First-principles data

r2SCAN gives Hf1 I5 Na1 [#2] an E_f of -1.17 eV atom⁻¹.

r2SCAN+rVV10 gives cubic perovskite cesium calcium fluoride [#221] a total magnetic moment per atom of 0.00 μ_B/atom.

r2SCAN predicts that Ag1 Ba1 [#62] has a theoretical density of 5.63 g/cm3, a signed distance to the hull of all other phases (positive above) of -29 meV per atom, a cohesive energy of the solid of 2.72 eV atom⁻¹ and a Fermi-level density of states of 0.66 per eV per atom. When it is measured, the density is 5.68 g/cm³ (FeB type, X-ray diffraction).

r2SCAN+rVV10 gives ordered K0.5Na0.5BS2 [#2] a bulk elastic modulus of 27 GPa.

r2SCAN+rVV10 predicts that Br2 Mg2 S1 [#166] has a theoretical density of 3.54 g/cm3, a signed distance to the hull of all other phases (positive above) of 8 meV per atom and a cohesive energy of the solid of 3.62 eV atom⁻¹.

r2SCAN+rVV10 predicts that La2YMnO6 [P21/c] (remark: the magnetic order is undecided) has a total magnetic moment per atom of 0.40 μ_B/atom.

optB86b-vdW gives Au4 Hg1 Pb1 S4 [#5] an average volume per atom of 23.4 Å³/atom.

r2SCAN+U predicts that CoFe2TcO6 [Pna21] has an average volume per atom of 10.9 Å³/atom.

HSE06 gives K2NaAu3Bi2 [R3m] a calculated min. direct gap of 0.75 eV.

PBE gives LuOs2Si2 [I4/mmm] a theoretical density of 12.29 g/cm3, a signed distance to the hull of all other phases (positive above) of -72 meV per atom, a cohesive energy of the solid of 6.68 eV atom⁻¹ and a Fermi-level density of states of 0.57 per eV per atom.

r2SCAN predicts that Ge1 La1 Pt1 Rh1 Si1 [#129] has an E_f of -1.11 eV atom⁻¹.

r2SCAN+U gives monoclinic iron orthoniobate [#13] a theoretical density of 5.39 g/cm3.

PBE gives Hf3Ta2Pt3 [P63/mcm] a theoretical density of 16.35 g/cm3, a signed distance to the hull of all other phases (positive above) of 72 meV per atom, a cohesive energy of the solid of 7.28 eV atom⁻¹ and a Fermi-level density of states of 0.83 per eV per atom.

PBE gives TiCuGe [Pnma] a bulk elastic modulus of 136 GPa.

r2SCAN gives Ac2 Ni2 Sn1 [#71] a bulk elastic modulus of 65 GPa.

r2SCAN+rVV10 gives sulfur dibromide [#109] a theoretical density of 3.37 g/cm3 and a cohesive energy of the solid of 1.92 eV atom⁻¹.

r2SCAN gives Be3 La1 Ni2 [#191] a theoretical density of 5.88 g/cm3, a signed distance to the hull of all other phases (positive above) of 180 meV per atom, a cohesive energy of the solid of 4.26 eV atom⁻¹ and a Fermi-level density of states of 0.71 per eV per atom.

r2SCAN+U gives titanium difluoride [#136] a transport spin polarization for the optimal current direction of 0.0 %, a largest altermagnetic splitting between spin-up and spin-down bands of 0.00 eV, a mean altermagnetic spin-splitting energy ⟨ΔE⟩ of 0.000 eV and an energy of the lowest non-altermagnetic order relative to the lowest altermagnetic order of -115.1 meV per magnetic atom.

r2SCAN+U predicts that ramsdellite manganese dioxide [#62] has a volumetric swelling on lithium uptake of 14.7 %, an average Li insertion potential vs. Li metal of 3.27 V, an avg. E_bind of interstitial Li of 3.27 eV atom⁻¹, a number of Li atoms inserted per formula unit of 0.5 and an E_hull of the Li-filled phase (that phase excluded from the hull) of 35 meV per atom.

PBE gives Au8 In1 Y1 [#6] an average volume per atom of 19.2 Å³/atom.

r2SCANh gives Mg1 N12 Na6 O4 Ti1 [#10] an E_f of -0.92 eV atom⁻¹.

r2SCAN gives Ca3 Fe3 Mn2 O12 [#1] an E_f of -2.24 eV atom⁻¹.

r2SCAN+U predicts that Fe9 Li10 O19 [#2] has a theoretical density of 4.29 g/cm3 and a signed distance to the hull of all other phases (positive above) of 8 meV per atom.

r2SCAN+U gives Cr1 La2 O4 [#139] a calculated min. direct gap of 2.82 eV.